Computed values

compound  space group  case  functional  substitution energy [eV]
orthorhombic CSi7  No. 25  In_C defect, 1 of 4 replaced  r2SCAN  0.25
orthorhombic SnGe3  No. 31  As_Sn defect (site 1 of 2), 1 of 8 replaced  SevenNet-l3i5 (machine-learned potential)  0.23